Calculated properties

Formula; Symmetry; Case; Functional; Remark; Result
solution-phase reaction Si(NH2)3(SiH3) + H2O2 → Si(NH2)3(OSiH3) + H2O (solvent: water); -; undissociated molecules at 1 mol/L in pure water, no explicit solvent; PBE0-D3(BJ)/SMD//B3LYP-D4; checked against only a few measurements; ΔrG(25 °C) -519.9 kJ mol⁻¹
a free-standing (10-10) film of 6 cation layers cut from wurtzite (P63mc) ZnO; -; 2×1 cell, bare, doped with 2 N for O and 1 O vacancy per 34 Å² cell, dopants in the second cation layer; LDA on r2SCAN+rVV10 geometries; "the same calculation in r2SCAN+rVV10 missed its lab check; unsure, as the film's gap is nearly or fully closed in r2SCAN+rVV10 with the dopants in the middle"; segregation energy (mid-slab reference, negative values favourable) -0.243 eV per N
bilayer of H-WSTe (S-W-Te from the bottom) on H-WSTe (Te-W-S from the bottom) in AbA BcB stacking; -; sites lettered from the bottom, anions in capitals; r2SCAN+rVV10; not checked against measurements; electron transfer from the bottom layer to the top layer 2.50 ×10¹² cm⁻²
otherwise H-covered Ge(110); -; band of the Ge-H stretch of GeH bonded to three Ge (one mode per cell) beside the reacting site before the step SiH2Cl2(g) → SiHCl2* + H* (at two bonded surface atoms (bare Ge and bare Ge)), 1.4 nm² cell; r2SCAN+rVV10; -; "d_avg of the bonds involved in the stretching mode 1.550 Å; Cartesian harmonic force constant k coupling the two atoms along their bond 14.3 eV/Å²"
Mg-Zr co-doped h-BN-like Al0.75Sc0.25N (8.33% Mg, 8.33% Zr of cation sites), constrained to be planar; -; stress-free, one quasi-random Al28Sc12Zr4Mg4N48 cell; DFT (r2SCAN); not checked against measurements; "cell length a 3.462 Å; lattice parameter c 4.341 Å"
Si2H6 decomposition (Si2H6* → 2 SiH3*) on Si-terminated TaSi2(10-12) predosed with 7.9 CH3O per nm²; -; 1.53 nm² cell; RPBE//rev-vdW-DF2; "the surface itself rearranges; the layer rearranges into a lower form than its reference; an adsorbed state may be short-lived; it may split as it lands; the layer has a lower arrangement that the search missed; counts from the reactant's rearranged layer; the top may be too high, as its layer is in a higher form than the reactant's; the search may have missed a lower arrangement of the layer; may include a further rebuilding of the surface; the reactant is unbound in this method, so this means little"; activation energy from the adsorbed reactant 3.13 eV
ZrC; Fm-3m; Pt on Zr's site; DFT (r2SCAN); -; "net Bader charge of platinum 0.29 e; Pt site moment, m(Pt) 0 μ_B; V_rel -4.7 Å³; shortest platinum-carbon distance 2.35 Å"
gaseous PtBr; -; name: platinum monobromide; binary-encounter-Bethe (BEB) theory on G0W0 levels//ωB97X-D3(BJ); not checked against measurements; "total EI cross section (70 eV) 12.1 Å²; total EI cross section (100 eV) 11.5 Å²; total EI cross section (200 eV) 8.96 Å²; total EI cross section (500 eV) 5.22 Å²; total EI cross section (1000 eV) 3.15 Å²"
the product complex of the gas-phase ligand exchange SiH2I2 + Al(C2H5)3 → SiH2ICH2CH3 + Al(C2H5)2I; -; singlet; ωB97X-D3(BJ); -; "entropy difference ΔS vs. free reactants (298 K, 1 bar) -180.9 J/(mol K); I···Al separation in the additional bonding contact between the reactants 2.81 Å; Mayer bond order of the extra iodine–aluminum bond connecting the two reactant fragments 0.42; net charge of the first reactant fragment from Hirshfeld population analysis 0.06 e"
formation of [Mo(C2H3O2)(OH)3(H2O)2] and H2O from [Mo(OH)4(H2O)2] and C2H4O2 in aqueous solution; -; ligand, in any protonation state: acetate; ωB97M-V/SMD//B3LYP-D4 with no outer waters; not checked against measurements, and ωB97M-V/SMD's mean absolute error on binding constants is 9.3 log units; "log10(Keq) at T = 25 °C 5.3; ΔrG° at 25 °C -30.3 kJ mol⁻¹"
HCl-assisted H2O2 oxidation of the Si-Si bond of the Si model cluster Si(SiH3)2F-SiH3 in aqueous solution; -; 3 further explicit waters, etchant at 1 mol/L, its parts already together, one-step oxidation; PBE0-D3(BJ)/SMD//B3LYP-D4; this method missed its lab check; "G(reactant complex) − G(separated reactants) at 25 °C 18.9 kJ mol⁻¹; relative Gibbs energy of the TS referenced to separated reactants (2 Si-O bonds formed, Si-Si bond broken, O-O bond broken, 2 H transferred, 25 °C) 98.7 kJ mol⁻¹; Gibbs energy ΔG of the post-reactive complex relative to the reactants at infinite separation (25 °C) -478.7 kJ mol⁻¹"
Ir(acac)(CO)2 adsorbate on iridium (211) with an Si precoverage of 2.2 per nm²; -; 1.82 nm² cell, acac: acetylacetonate; optB88-vdW//rev-vdW-DF2; "the same calculation in rev-vdW-DF2 missed its lab check on clean surfaces; it binds differently on the clean surface"; E_ads − E_ads(clean surface), positive if weaker 0.93 eV
C2H2* → 2CH* step on Si-terminated Mo3Si(110) + 17.7 Si/nm²; -; 1.35 nm² cell; harmonic transition-state theory on RPBE//rev-vdW-DF2; "the surface itself rearranges; the search may have missed a lower arrangement of the layer; the barrier may be too low, as DFT didn't follow the whole path"; "lg(k_fwd/s⁻¹) at 200 °C -3.5; lg(k_fwd/s⁻¹) at 300 °C -0.6; lg(k_fwd/s⁻¹) at 400 °C 1.5; base-10 logarithm of the reactive sticking coefficient at 300 °C -1.6"
monoclinic hafnium oxide; -; Ta_Hf–S_O complex, charge 0, spin 1/2, on the O site with 3 Hf at a mean 2.08 Å, about C1 symmetry, nucleus: O with 2 Hf at 2.06 to 2.08 Å and 1 Ta at 2.10 Å, 2.1 Å from the atom with the most spin; DD-PBE0 on HSE06 geometries; the sign means little, as η is near 1; nuclear quadrupole coupling constant of ¹⁷O -2.33 MHz
amorphous oxide of Ga and Zn in the atomic ratio 5:1; -; "Ga atom (bonded to 4 O; 3.61 Å from the defect) at an O vacancy (charge +2; the missing O was bonded to 3 Ga; nearest metals Ga at 1.9 Å, Ga at 2.6 Å, Ga at 2.8 Å, Ga at 3.0 Å and Ga at 3.0 Å)"; HSE06 on r2SCAN geometries; "such values missed their lab check; a learned potential made the glass; includes a lasting rearrangement of the glass"; ⁷¹Ga quadrupole coupling constant (C_Q) 18.9 MHz
titanium carbide; Fm-3m; vacancy-assisted Na migration, on Ti's site, paired with a vacancy of Ti; optB86b-vdW on r2SCAN geometries; not checked against measurements; solute–vacancy binding enthalpy at 0 K (positive when the pair is bound) 2.24 eV
bare bixbyite In2O3(111); -; "C atom (bonded to 2 H, N and C; C-N 1.46 Å, C-C 1.53 Å; one of 3 alike) of intact adsorbed Hf(NEtMe)4, coverage 0.56 per nm²"; PBEsol ΔSCF on r2SCAN+rVV10 geometries; its lab check passed, but had no case like this; EB(C 1s) (adsorbate-free surface E_vac = 0, calibrated to one experimental line) 290.87 eV
amorphous HfO2 on amorphous SiO2; -; "O atom (bonded to 3 Hf at 2.05 to 2.11 Å; 2.5 Å from the defect's centre; 2.1 Å into the amorphous HfO2 from the interface) at an O vacancy with added H (charge -1; 1.6 Å into the amorphous HfO2 from the interface) in a stack"; HSE06 ΔSCF; "atoms' shifts narrowly missed their lab check; one small model of the interface; includes a wider rearrangement of the stack; atoms move off their sites"; ΔBE (O 1s, same atom, with defect minus without) -0.56 eV
clean NiO(100); -; reaction NiCl2* + PMe3(g) → NiCl2(PMe3)* at a top Ni atom (originally bonded to 5 O), 1.38 nm² cell; r2SCAN+rVV10; not checked against measurements; ligand uptake energy (negative = exothermic) -1.70 eV
rhombohedral barium titanate; -; point defect Rh_Ba; DD-RSH-CAM; less sure for a partly filled d or f shell; "E(3+/2+) - E_VBM 0.93 eV; E_CBM - E(3+/2+) 4.26 eV; E(2+/1+) - E_VBM 1.29 eV; E_CBM - E(2+/1+) 3.90 eV; E(1+/0) - E_VBM 2.77 eV; donor ionization energy (1+/0) 2.42 eV"
clean MgO(100) with adsorbed C2H4; -; coverage 0.71 per nm², intact; rev-vdW-DF2//r2SCAN+rVV10; -; electronic adsorption energy ΔE_ads, exothermic negative -0.23 eV
ZrO2:Tb (18.8 cat%) in the monoclinic P21/c phase with compensating V_O on 4.69% of sites; -; stress-free, one quasi-random Zr26Tb6O61 cell; DFT-LDA; not checked against measurements; "pseudocubic lattice parameter, shortest axis 5.163 Å; middle pseudocubic lattice parameter 5.193 Å; largest pseudocubic lattice parameter 5.288 Å"
gaseous B(NMe2)2; -; name: bis(dimethylamido)boron; binary-encounter-Bethe (BEB) theory on G0W0 levels//ωB97X-D3(BJ); not checked against measurements; "total EI cross section (50 eV) 18.3 Å²; total EI cross section (70 eV) 19.3 Å²; total EI cross section (100 eV) 18.7 Å²; total EI cross section (200 eV) 14.7 Å²; total EI cross section (500 eV) 8.60 Å²; total EI cross section (1000 eV) 5.20 Å²"
TiN thermal ALD with alternating TiI4 and (CH3)3CNH2 pulses, TiI4 first, on TiN(100) with mixed N–Ti termination; -; doses: 10 Pa for 2 s then 100 Pa for 10 s, with 5 s purges; a mean-field microkinetic model on optB88-vdW//rev-vdW-DF2 (worse than guessing on published processes); "this model missed its lab check; the model lacks some of a nitride's states, so a lack of growth may be false; no growth of TiN; that may be false, as this functional puts deposition too far uphill"; "net N GPC at 400 °C 0.014 atoms/nm²; net Ti GPC at 400 °C 0.014 atoms/nm²"